Calculated properties

r2SCAN+rVV10 predicts that HgZn2Te3 (Cc) (at 300 K) has a 50% quantile of the κL-weighted phonon frequency distribution for a 100 nm grain size of 39 cm^-1 and a 90% quantile of the κL-weighted phonon frequency distribution for a 100 nm grain size of 86 cm^-1.

r2SCAN+U and HSE06 predicts that NiMnO₃H (Cmc2₁) (remark: signs depend on the cell's orientation) has a piezoelectric strain constant d15 of 0.7 pC/N, a piezoelectric strain constant d24 of 1.0 pC/N, a piezoelectric strain constant d31 of 0.5 pC/N, a piezoelectric strain constant d32 of 1.8 pC/N and a piezoelectric strain constant d33 of -3.3 pC/N.

r2SCAN predicts that KNa2GaO3 (Pnma) (at 300 K) has a lattice contribution to the thermal conductivity of 1.8 W/(m K), a κL (isotopically pure) of 1.8 W/(m K), a κ_lat (grain size 100 nm) of 1.5 W/(m K), a phonon thermal diffusivity of 0.72 mm²/s, a CV of 2.43 MJ/(m³ K) and an anharmonic linewidth/frequency (heat-capacity-weighted, %) of 6.7.

r2SCAN gives gallium metaphosphate (GaP₃O₉) (P2₁/c) an RMS atomic displacement (Ga, a axis, 298 K) of 0.071 Å, a root-mean-square displacement of gallium atoms along b at 298 K of 0.076 Å, a 298 K rms displacement ⟨u_c²⟩^(1/2) of gallium atoms of 0.073 Å, an RMS atomic displacement (P, a axis, 298 K) of 0.082 Å, a root-mean-square displacement of phosphorus atoms along b at 298 K of 0.078 Å and a 298 K rms displacement ⟨u_c²⟩^(1/2) of phosphorus atoms of 0.076 Å.

r2SCAN gives stannite Cu2CdGeSe4 (I-42m) a 298 K rms displacement ⟨u_c²⟩^(1/2) of copper atoms of 0.143 Å, an rms displacement of Cu perpendicular to c at 298 K of 0.134 Å, a 298 K rms displacement ⟨u_c²⟩^(1/2) of cadmium atoms of 0.139 Å, an rms displacement of Cd perpendicular to c at 298 K of 0.125 Å, a 298 K rms displacement ⟨u_c²⟩^(1/2) of germanium atoms of 0.093 Å and an rms displacement of Ge perpendicular to c at 298 K of 0.095 Å.

r2SCAN gives V₅Te₄ (C2/m) a formation energy from the elements of -0.54 eV/atom.

r2SCAN gives PbCs (I4₁/acd) (remark: without LO-TO splitting) a maximum zone-center phonon frequency (no LO-TO splitting) of 133 cm^-1.

r2SCAN gives stannic sulfide (SnS₂) (Fd3̄m) a dimensionless Fröhlich hole–LO-phonon coupling strength of 1.7 and an electron Fröhlich coupling constant of 1.0.

r2SCAN+rVV10 predicts that stannite ZnCu₂SiTe₄ has an ω_max of 358 cm^-1, a highest LO phonon frequency at Γ of 358 cm^-1, an average phonon frequency ⟨ω⟩ of 149 cm^-1, a Debye temperature from the first moment of the phonon density of states of 286 K, a maximum phonon gap width Δω_max of 135 cm^-1 and a zero-point energy of 27.7 meV atom⁻¹.

r2SCAN+U predicts that VGaIn₂O₆ (R3) (at a temperature of 600 K) has a lattice contribution to the thermal conductivity of 3.5 W/(m K), a κL (isotopically pure) of 3.5 W/(m K), a κ_lat (grain size 100 nm) of 2.9 W/(m K), a phonon thermal diffusivity of 1.0 mm²/s, a CV of 3.46 MJ/(m³ K) and an anharmonic linewidth/frequency (heat-capacity-weighted, %) of 5.4.

r2SCAN+rVV10 gives beryllium telluride (BeTe) (R3̄m) (at a temperature of 300 K) a phonon frequency at which cumulative κ_lat reaches 50% of the total of 57 cm^-1 and a phonon frequency at which cumulative κ_lat reaches 90% of the total of 104 cm^-1.

r2SCAN gives Ge₂Ta₂O₁₂S (Cc) an elastic constant C11 of 138 GPa, an elastic constant C12 of 65.8 GPa, an elastic constant C13 of 44.6 GPa, an elastic constant C22 of 153 GPa, an elastic constant C23 of 47.8 GPa and an elastic constant C33 of 46.4 GPa.